GGA-PBEsol run on HfNb3PtIn (No. 1) finished: lowest ω_opt(Γ) (< 0 if imaginary) = 56.16 1/cm
SevenNet-l3i5 (machine-learned potential) run on LuAl (No. 221), +1.6% [001] uniaxial strain finished: lowest ω_opt(Γ) (< 0 if imaginary) = 233.9 1/cm
GGA-PBEsol run on spinel trisilicon tetranitride finished: lowest ω_opt(Γ) (< 0 if imaginary) = 309.1 1/cm, mean clamped-ion dielectric constant = 5.314, static refractive index n(0) averaged over directions = 2.305, refractive index difference ne − no = 0.000 [experiment: Si3N4 (amorphous): electronic permittivity = 3.8, refractive index = 2.05]
MACE-MPA-0 (machine-learned potential) run on RbKSeS (No. 156) finished: lowest ω_opt(Γ) (< 0 if imaginary) = 68.27 1/cm
r²SCAN run on Ag2ZnGeS2Te2 (Fmm2), on the lattice of Ag2ZnSnS2Te2 finished: lowest ω_opt(Γ) (< 0 if imaginary) = 33.81 1/cm
PET-MAD-S 1.6+D3(BJ) (machine-learned potential) run on NaLi2Zr3Rh3Sn3 (Imm2), at 6 GPa finished: lowest ω_opt(Γ) (< 0 if imaginary) = 85.02 1/cm
r²SCAN run on TiSi3C4 (No. 38) finished: lowest ω_opt(Γ) (< 0 if imaginary) = 199.2 1/cm
PET-OMat-S (machine-learned potential) run on MgYScPt2 (No. 119), +1.5% isotropic strain within the (001) plane finished: lowest ω_opt(Γ) (< 0 if imaginary) = 54.17 1/cm
PET-MAD-S 1.6 (machine-learned potential) run on SrAlPt2Sn (I-4m2) finished: lowest ω_opt(Γ) (< 0 if imaginary) = 84.91 1/cm
HSE run on In4AlGaN6 (No. 6), +2% [100] uniaxial strain finished: lowest ω_opt(Γ) (< 0 if imaginary) = 81.26 1/cm
GGA-PBEsol run on CaAg2Ge2 (No. 139), +2% [110] uniaxial strain, lateral dimensions fixed finished: lowest ω_opt(Γ) (< 0 if imaginary) = 55.98 1/cm
r²SCAN run on Mg2CdZnO4 (No. 8), biaxially strained by +1% in the (001) plane, cell otherwise fixed finished: lowest ω_opt(Γ) (< 0 if imaginary) = 78.39 1/cm, mean clamped-ion dielectric constant = 3.668, static refractive index n(0) averaged over directions = 1.915
PET-OMat-S (machine-learned potential) run on In4P2BiSb (No. 156) finished: lowest ω_opt(Γ) (< 0 if imaginary) = 21.97 1/cm
SevenNet-0 (machine-learned potential) run on SiO2 (Pnma) finished: lowest ω_opt(Γ) (< 0 if imaginary) = 96.47 1/cm
GGA-PBEsol run on La2Au2SbP (No. 156) finished: lowest ω_opt(Γ) (< 0 if imaginary) = 64.60 1/cm
r²SCAN run on Na2In2S3Se (No. 5), at the lattice parameters of Ag2In2S3Se finished: lowest ω_opt(Γ) (< 0 if imaginary) = 42.40 1/cm